Calculated properties

Ag12SnGeS2O16 in I-4m2; PBEsol; energy of mixing from Ag6GeSO8 and Ag6SnSO8 in the I41/amd structure: 0.326 meV/atom